Calculated properties

monoclinic ZrO2, lanthanum incorporated on the zirconium sublattice next to an oxygen-site vacancy, charge +2, spin 1/2, on the O site with 3 Zr at a mean 2.09 Å, about C1 symmetry, nucleus: O with 3 Zr at 2.15 to 2.62 Å and 1 O at 2.43 Å, with the most spin by r2SCAN on HSE06 geometries => quadrupole coupling eQVzz/h of ¹⁷O -10.6 MHz, net spin on the atom (in its Voronoi cell) 0.683 electrons
corundum (Al2O3), nitrogen incorporated on the oxygen sublattice next to zirconium incorporated on the aluminum sublattice, charge +1, spin 1/2, about C1 symmetry, nucleus: O with 4 Al at 1.86 to 1.98 Å, 2.66 Å from the atom with the most spin by r2SCAN on HSE06 geometries => quadrupole coupling eQVzz/h of ¹⁷O 2.29 MHz, net spin on the atom (in its Voronoi cell) 0.024 electrons
ferroelectric orthorhombic HfO2, strontium incorporated on the hafnium sublattice next to yttrium incorporated on the hafnium sublattice, charge 0, spin 1/2, about C1 symmetry, nucleus: O with 2 Hf at 2.06 Å, 1 Y at 2.25 Å and 1 Sr at 2.86 Å, 2.61 Å from the atom with the most spin by r2SCAN on HSE06 geometries (remark: a lower, rearranged state exists; the electron may be partly the host's own) => quadrupole coupling eQVzz/h of ¹⁷O 1.06 MHz, net spin on the atom (in its Voronoi cell) 0.073 electrons
β-Ga2O3 (C2/m), Hf on Ga's site next to Li on Ga's site, charge 0, spin 1/2, on the Ga site with 6 O at a mean 2.00 Å and the Ga site with 6 O at a mean 2.00 Å, about C1 symmetry, nucleus: O with 2 Ga at 1.90 to 2.06 Å and 1 Li at 2.13 Å, with the most spin by r2SCAN on HSE06 geometries => quadrupole coupling eQVzz/h of ¹⁷O -12.1 MHz, net spin on the atom (in its Voronoi cell) 0.785 electrons